DFT results

Crystal	Space group	Case	Theory	Remark	Result
hydroxylated monoclinic HfO2(-111) with terminal and bridging OH densities of 2.3 and 2.3 nm⁻² respectively	-	band of the antisymmetric Hf-O stretch of O bonded to two Hf (mixed with the skeletal bend at Hf bonded to seven O; one mode per cell) at the reacting site after the step O-H* + Hf(OMe)4 → O-Hf(OMe)3* + MeOH, lateral cell size 1.3 nm²	r²SCAN+rVV10	such values missed their lab check in r2SCAN+rVV10; the product may have lower forms	harmonic vibrational wavenumber ν̃ 700 cm^-1
4H-SiC	P63mc	Mn on Si's site, 4H polytype, charge -2, spin 5/2, on the hexagonal site of Si, about C3v symmetry, nucleus: Si with 4 C at 1.82 to 1.90 Å, 3.08 Å from the atom with the most spin, mean of 3 alike	r²SCAN on HSE06 geometries	-	Voronoi spin population of the atom 0.021 electrons
zinc-blende ZnSe	F-43m	Hf on Zn's site, in the growth that favours it most, with chemical potentials relative to the elements of -1.25 eV for Hf and 0 eV for Zn	r²SCAN with HSE06 band edges	not checked against measurements	formation energy at the VBM for charge state +2 -1.11 eV; formation energy with the Fermi level at midgap 1.31 eV
the gas-phase reaction ZnMe(OSiMe3) → ZnMe + OSiMe3	-	-	PBE0-D3(BJ)	not checked against measurements	bond dissociation enthalpy at 298 K 427.2 kJ/mol; ΔrS(298 K, 1 bar) 145 J/(mol K)
amorphous oxide with a metal composition of In:Ga:Zn = 1:1:2	-	O atom (neighbours Zn at 1.96 Å (which has 4 O), Zn at 2.07 Å (4 O), In at 2.08 Å (5 O), In at 2.15 Å (5 O); 2.89 Å from the defect) at interstitial H (charge -1; as H on metal; nearest metals Ga at 1.6 Å, Zn at 2.1 Å, Zn at 3.0 Å, In at 3.2 Å and Zn at 3.3 Å)	r2SCAN meta-GGA	such values missed their lab check; a learned potential made the glass; usually not the lowest form at this charge; includes a lasting rearrangement of the glass	C_Q(¹⁷O) 2.66 MHz; quadrupolar asymmetry parameter ηQ 0.23
a-HfO2-coated a-SiO2	-	O atom (bonded to 1 Si at 1.62 Å and 1 Hf at 1.97 Å with an angle of 132°; 2.4 Å from the defect's centre; 1.5 Å into the amorphous SiO2 from the interface) at interstitial H (charge -1; 2.3 Å into the amorphous SiO2 from the interface) in a stack	r²SCAN ΔSCF on HSE06 geometries	atoms' shifts narrowly missed their lab check; one small model of the interface	O 1s chemical shift relative to the same atom in the absence of the defect -2.31 eV
the aqueous equilibrium [WO2(C2H4NO2)(OH)(H2O)] ⇌ [WO2(C2H4NO2)(OH)2]⁻ + H⁺	-	ligand, in any protonation state: glycinate	ωB97M-V/SMD//B3LYP-D4 with no outer waters and a literature proton hydration energy	this method missed its lab check; the method's mean absolute error on like measurements is 4.1 log units	pK_a at 25 °C 0.3; standard Gibbs free energy of reaction at 25 °C 2.0 kJ/mol
the reaction CH3* → CH2* + H* on Si/Ti-terminated C54-TiSi2(131) (axes a < b < c)	-	-	RPBE//rev-vdW-DF2	not checked against measurements	ΔrE for separately adsorbed species 0.19 eV
gas-phase dissociative electron attachment e⁻ + Se(vinyl) → Se + C2H3⁻	-	-	ωB97M-V//ωB97X-D3(BJ)	not checked against measurements	thermodynamic energy threshold E_thr at 0 K 2.50 eV
amorphous In-Ga-Zn oxide (In:Ga:Zn = 2:1:2)	-	O atom (bonded to 1 In and 2 Ga; 2.43 Å from the defect) at interstitial H (charge -1; as H on metal; nearest metals In at 1.8 Å, In at 2.0 Å, In at 3.0 Å, Ga at 3.0 Å and Zn at 3.2 Å)	HSE06 on r²SCAN geometries	such values missed their lab check; a learned potential made the glass; usually not the lowest form at this charge	C_Q(¹⁷O) -3.41 MHz
vitreous Si4O5N2	-	reaction Si-N + HF → Si-F + H-N of one molecule with one Si-N bond, minimum from a search over such bonds	rev-vdW-DF2 on r²SCAN+rVV10 geometries	the same calculation in r2SCAN+rVV10 missed its lab check on reaction energies; a learned potential made the glass	ΔE_rxn (vs. free molecule + empty glass, negative = favourable) -2.33 eV
amorphous In-Zn oxide (In:Zn = 1:1)	-	O atom (bonded to 1 In and 2 Zn at 1.91 to 2.09 Å), defect-free, quenched sample 2	r2SCAN meta-GGA	such values missed their lab check; a learned potential made the glass	C_Q(¹⁷O) 3.06 MHz; quadrupolar asymmetry parameter ηQ 0.50
diamond-cubic Ge	-	bismuth–vacancy pair (Bi_Ge–V_Ge), total magnetization (μB): 1 for q = -2, 0 for q = -3	HISS	such values missed their lab check	emission FWHM at 0 K for electron capture in charge state -2 0.09 eV; free-to-bound emission linewidth at 0 K (hole capture in charge state -3) 0.05 eV
Mo	Im-3m, No. 229	stretched along [100] with all other stress components relaxed to a constant 4 GPa hydrostatic pressure, stress and strain in excess of their hydrostatic values	RPBE	-	true tensile stress at 1% strain 3.75 GPa; true tensile stress at 2.5% strain 9.03 GPa; true tensile stress at 5% strain 16.6 GPa; true tensile stress at 7.5% strain 22.6 GPa; true tensile stress at 10% strain 26.8 GPa; true tensile stress at 11.2% strain 28.0 GPa
SiH2OC(CF3)(CHC(CF3)(O)) on the (111) surface of copper	-	-	rev-vdW-DF2	some starts fell apart, so it may be short-lived	r_max(Si–H), adsorbate-internal bonds 1.58 Å; r_max(C–F), adsorbate-internal bonds 1.36 Å
rearranged form of amorphous SiO2 with F	-	one impact of a neutral 25 eV Ar atom, incident along the normal, on a line that passes 0.56 Å from F 1.4 Å below the top and 0.92 Å from Si 2.3 Å below the top, slab at 0 K	r2SCAN meta-GGA	not checked against measurements; one trajectory, not a mean; a learned potential made the glass	net energy change of the relaxed slab plus any departed species at rest, relative to the pristine slab and the free projectile 3.64 eV
W	Im-3m, No. 229	(5 4 -1) surface, off-cut from (110), not reconstructed	DFT (PBEsol)	not checked against measurements	vacuum work function 4.70 eV
wurtzite GaN with Sc on 37.5% of the cation sites	-	stress-free, one quasi-random Ga30Sc18N48 cell	r²SCAN+rVV10	-	Ga effective coordination number 4.0; average bond distance of Ga to its bonded neighbors 1.962 Å; Sc effective coordination number 4.0; average bond distance of Sc to its bonded neighbors 2.076 Å; N effective coordination number 3.9; average bond distance of N to its bonded neighbors 1.997 Å
gaseous c-C5H10	-	name: cyclopentane	CCSD(T)//ωB97X-D3(BJ)	-	vertical IP 11.42 eV; adiabatic ionization energy 10.26 eV
Ti-doped m-ZrO2 (P21/c), 12.5 cat% Ti	-	epitaxially strained to the (111) plane of the polar phase at +2% biaxial strain, in its own lowest-energy orientation, single Zr28Ti4O64 SQS	DFT-LDA	not checked against measurements	shortest cell edge in the pseudocubic setting 4.881 Å; pseudocubic lattice parameter bpc, with apc ≤ bpc ≤ cpc 5.044 Å; longest pseudocubic lattice parameter 5.258 Å
pair of neutral He and Rh atoms in vacuum	-	zero of energy at infinitely separated atoms, lowest electronic state obtained	scalar-relativistic MP2	not checked against measurements	potential energy of interaction with the atoms 1.4 Å apart 1.251 eV; potential energy of interaction with the atoms 1.5 Å apart 0.525 eV; potential energy of interaction with the atoms 1.6 Å apart 0.173 eV; potential energy of interaction with the atoms 1.8 Å apart 0.136 eV; potential energy of interaction with the atoms 2 Å apart 0.101 eV; potential energy of interaction with the atoms 2.2 Å apart 0.253 eV
amorphous MoO3 slab with a surface OH density of 4.1 per nm², modeling the native oxide on molybdenum	-	reaction O-H* + HfCp(NMe2)3 → O-Hf(C5H5)(NMe2)2* + HNMe2 (HfCp(NMe2)3 = (cyclopentadienyl)tris(dimethylamido)hafnium), lateral cell area: 1.46 nm²	optB88-vdW//r²SCAN+rVV10	not checked against measurements; one patch of a glass that a learned potential made	reaction energy with the products still adsorbed, referenced to the separated reactants -2.60 eV; reaction energy to the fully separated products, referenced to the separated reactants -1.86 eV; energy of desorption of the volatile product 0.74 eV
polar orthorhombic (Pca21) HfO2 with Sc on 12.5% of the cation sites and Ta on 12.5% of the cation sites	-	stress-free, one quasi-random Hf24Sc4Ta4O64 cell, uniform polarization reversal with oxygen crossing the cation planes, through Pbcm	DFT (PBEsol)	not checked against measurements	transition-state energy for polarization switching, relative to the initial polar state 156.0 meV per formula unit; energy of the switched state relative to the initial state, with the dopant sites unchanged 0.8 meV per formula unit; Psp (half the switching charge along c) 68.1 μC/cm2
non-crystalline Ga-Zn oxide of metal composition Ga:Zn = 1:5	-	Zn atom (bonded to 3 O and 1 H; to 4 O without the defect; 1.75 Å from the defect) at interstitial H (charge -1; as H on metal; nearest metals Zn at 1.6 Å, Zn at 1.7 Å, Zn at 2.2 Å, Zn at 2.8 Å and Zn at 3.2 Å)	HSE06 on r²SCAN geometries	such values missed their lab check; a learned potential made the glass; usually not the lowest form at this charge; includes a lasting rearrangement of the glass	nuclear quadrupole coupling constant C_Q of ⁶⁷Zn 22.2 MHz
pair of neutral Nb and I atoms in vacuum	-	sign convention: + for a positive I end, state: lowest found	scalar-relativistic r²SCAN	-	net electric dipole at a pair distance of 2.4 Å -2.67 D
OH-terminated amorphous Ta2O5 (4.7 OH nm⁻²)	-	reaction O-H* + Ru(tmm)(CO)3 → O-Ru(CO)3(tmm·H)* (Ru(tmm)(CO)3 = tricarbonyl(trimethylenemethane)ruthenium) at a full inhibitor layer of bis(dimethylamino)dimethylsilane (bound by SiMe2(NMe2)2 + H* → SiC4H12N* + C2H7N; 3.1 per nm²), 1.27 nm² supercell, gas pressure 10 Pa	transition-state theory on r²SCAN+rVV10	not checked against measurements; an upper limit; from a constrained structure, not a true saddle; one patch of a glass that a learned potential made; the slab has a lower form; the true top may be higher; with estimated vibrations	log₁₀ of the Arrhenius prefactor for the surface reaction starting from the adsorbed state, in s⁻¹, at 250 °C 12.9; log10 of the rate constant from the adsorbed state in s⁻¹ at 250 °C -10.9
bare (0001) face of ruthenium	-	reaction Hf(NO3)4 → HfN4O12* (with its ring open) at a full inhibitor layer of acetylacetone (enol) (bound by Hacac → C5H7O2* + ½ H2; 2.5 per nm²), 1.57 nm² supercell, gas pressure 10 Pa	transition-state theory on optB88-vdW//r²SCAN+rVV10	not checked against measurements; from a constrained structure, not a true saddle; the adsorbed precursor is ionized, so this holds only at about one per cell; the inhibitors move aside, over an unknown barrier; the rate leaves out the wait in a deeper state, so may be far too fast; the top may be a constrained point on the way into the layer; with estimated vibrations	kB T² d ln k/dT for the reaction from the adsorbed state at 250 °C 0.86 eV; log10 of the rate constant from the adsorbed state in s⁻¹ at 250 °C 3.8
H-terminated AlN(0001)	-	reaction NH3(g) + H* → NH2* + H2(g) (exchange with a surface group; the molecule's H atom bonds to the surface group's H atom, and the rest of the molecule stays on the surface) at a surface Al atom, three-quarters of the surface atoms H-terminated, A = 1.00 nm² per cell	r²SCAN+rVV10	-	net Bader charge of the reacting Al atom at the saddle point 2.49 e; net Bader charge of the reacting N atom at the saddle point -1.56 e
polar orthorhombic ZrO2 (space group 29) with cation-site Cr at 12.5% and compensating O vacancies on 3.12% of the O sublattice	-	zero external stress, single Zr28Cr4O62 SQS cell, lowest-lying free (unconstrained) switching path found, 32-f.u. cell	HSE06 on r²SCAN+rVV10 geometries	not checked against measurements; the saddle is unconfirmed	transition-state energy for polarization switching, relative to the initial polar state 43.9 meV per formula unit
gaseous Ir(cod)Cp	-	10 Pa in 100 Pa of N2, cod: 1,5-cyclooctadiene	unimolecular rate theory on ωB97M(2)//PBE0-D3(BJ)	the same calculation in ωB97M-V missed its lab check on main-group rates; faster routes may be missing	log k upper limit (base 10, k in s⁻¹) for total one-step unimolecular decomposition at 100 °C -36.6; log k upper limit (base 10, k in s⁻¹) for total one-step unimolecular decomposition at 200 °C -25.1; log k upper limit (base 10, k in s⁻¹) for total one-step unimolecular decomposition at 300 °C -17.7; log k upper limit (base 10, k in s⁻¹) for total one-step unimolecular decomposition at 400 °C -12.4; T at which k_uni,max = 0.01 s⁻¹ (upper bound, all one-step unimolecular decomposition channels) 750 °C
GaAs	F-43m	interstitial Cu at the Ga core of the 30° Shockley partial, Burgers vector 1/6⟨112⟩, line along ⟨110⟩, glide plane (111), core structure: glide set, with its core atoms paired along the line, one defect per 16.0 Å of line	dielectric-dependent r²SCAN hybrid on r²SCAN geometries	the same calculation in r2SCAN missed its lab check in Si; includes the potential of a charged line, which depends on the cell	binding energy to the dislocation in charge state +1 (positive = attractive) 0.65 eV
free-standing hexagonal BN monolayer with one B atom replaced by Re	-	-	HSE06 hybrid DFT	such sites, shapes and spins missed their lab check	total magnetic moment (spin only) in charge state +1 3 μ_B; nearest-neighbour Re–N distance in charge state +1 1.86 Å; atomic charge of Re by Bader partitioning, total charge +1 1.70 e; total magnetic moment (spin only) in charge state 0 2 μ_B; nearest-neighbour Re–N distance in charge state 0 1.89 Å; atomic charge of Re by Bader partitioning, total charge 0 1.33 e